Computed values

We ran r²SCAN ΔSCF on an In atom (with a share of the trapped electrons; neighbours O at 2.11, 2.20 and 2.20 Å; nearest metal Zn at 2.87 Å; 3.75 Å from the defect) at an O vacancy holding one H (charge -1; as H on metal; the missing O was bonded to 1 In and 2 Ga; nearest metals Ga at 1.7 Å, Ga at 1.8 Å, In at 2.5 Å, Ga at 3.4 Å and Zn at 3.4 Å) in a-InGaZnO4 obtained at a quenching rate of 270 K ps⁻¹ (remark: not checked against measurements; a learned potential made the glass; metals trap two of the electrons, and in HSE06 such forms are almost never as stable as charge +1; includes a lasting rearrangement of the glass; without the cell's charged background, about 0.2 eV higher per unit of positive charge) and found that its core-electron binding energy shift ΔCEBE of In 3d from the In mean in the defect-free film is -0.07 eV.